DFT-PBEsol predicts that tetragonal Ba2CdN2 in I4/mmm (uniaxially strained by -0.5% along [110]) has a calculated energy band gap of 0.31 eV. GW (G0W0@HSE06) predicts that hexagonal Bi2Si3O9 in P6_3/m (at 8 GPa) has a calculated lowest direct band-gap energy E_dir of 5.952 eV.